AlSb (110)/CaMg2Sb2 (10-11)
functional: r2SCAN+rVV10 with HSE06 band edges
VBO (AlSb relative to CaMg2Sb2): -0.150 eV
CBO (AlSb relative to CaMg2Sb2): 0.230 eV

BAs (110)/YScO3 (001)
functional: r2SCAN+rVV10 with HSE06 band edges
VBO (BAs relative to YScO3): 4.79 eV
CBO (BAs relative to YScO3): 0.240 eV

Sr2Ta2O7 (010)/InP (100)
functional: r2SCAN+rVV10 with HSE06 band edges
VBO (Sr2Ta2O7 relative to InP): -2.85 eV
CBO (Sr2Ta2O7 relative to InP): 0.126 eV

P4/mmm Sr2Nb5O9(001) on Pmmn Cu3Al(021)
functional: r2SCAN+rVV10
W_sep: 1.61 J/m²
shortest nearest-neighbor distance across the interface: 1.89 Å
Φ(Sr2Nb5O9) − Φ(Cu3Al): -3.69 eV

Rb2Te (110)/AgCuS (010)
functional: r2SCAN+rVV10 with HSE06 band edges
VBO (Rb2Te relative to AgCuS): -0.599 eV
CBO (Rb2Te relative to AgCuS): 0.793 eV

AlN/Al0.5Ga0.5N on Al0.35Ga0.65N(0001)
functional: HSE06 + spin-orbit coupling
remark: this method failed a lab check: barrier for holes
VBO (AlN relative to Al0.5Ga0.5N): -0.209 eV

GaSb–Al0.125In0.875As heterointerface, strained to GaSb (001)
functional: HSE06 + spin-orbit coupling
CBO (Al0.125In0.875As relative to GaSb): -0.729 eV
VBO (GaSb relative to Al0.125In0.875As): 0.588 eV
calculated band gap E_g of GaSb: 0.589 eV
calculated band gap E_g of Al0.125In0.875As: 0.448 eV

N6Sc8Zr (R-3, no. 148)
functional: DFT-r2SCAN
adhesion work on the Cu(111) surface (r2SCAN meta-GGA): 3.34 J/m²
specific interfacial energy in contact with copper (111) using the r2SCAN functional: -0.20 J/m²
r2SCAN wetting ratio with Cu(111): 1.07